Computed values

r2SCAN gives the La-Mg-Zn compound La3Mg7Zn4 (C2/m) a nearest-neighbour Mg–Zn distance of 2.64 Å and a nearest-neighbour La–Zn distance of 3.24 Å.

r2SCAN gives CeEu2B2N4 (Immm) a nearest-neighbour B–N distance of 1.46 Å, a nearest-neighbour Eu–N distance of 2.50 Å and a nearest-neighbour Ce–N distance of 2.61 Å.